crystal  method  remark  result  observed
Be₃W on an a-SiO₂ substrate  r2SCAN with HSE06 band edges  a learned potential made the glass; doubtful  Schottky barrier to the valence band 5.307 eV  -
amorphous ZrO2 on GaN(0001)  r2SCAN with dielectric-dependent hybrid r2SCAN band edges  a learned potential made the glass; this method failed its lab check  hole barrier height 1.08 eV; barrier from the valence band of GaN to the conduction band of ZrO₂ 4.79 eV  the interface of GaN with ZrO2: valence band offset = 1 eV (GaN's edge is the higher, film, ZrO2 by atomic layer deposition, XPS)
largely disordered CuZr on amorphous HfO2 with 2 O/nm² between them  r2SCAN with HSE06 band edges  a learned potential made the glass; doubtful  Schottky barrier to the valence band 4.347 eV  -
Hf₃Ni on an a-Al₂O₃ substrate  r2SCAN with HSE06 band edges  a learned potential made the glass; doubtful  Schottky barrier to the valence band 4.688 eV  -
crystalline ScWN2 on amorphous Al2O3 with 2 O/nm² between them  r2SCAN with HSE06 band edges  a learned potential made the glass; doubtful  Schottky barrier to the valence band 3.896 eV  -
crystalline Be on an a-ZrO₂ substrate, interfacial oxygen 2 nm⁻²  r2SCAN with HSE06 band edges  a learned potential made the glass; doubtful  Schottky barrier to the valence band 3.94 eV  -
largely disordered BaZr on an a-HfO₂ substrate, interfacial oxygen 4.5 nm⁻²  r2SCAN with HSE06 band edges  a learned potential made the glass; doubtful  Schottky barrier to the valence band 4.649 eV  -
crystalline TiN on an a-HfO₂ substrate, interfacial oxygen 7 nm⁻²  r2SCAN with HSE06 band edges  a learned potential made the glass; doubtful  Schottky barrier to the valence band 2.426 eV  -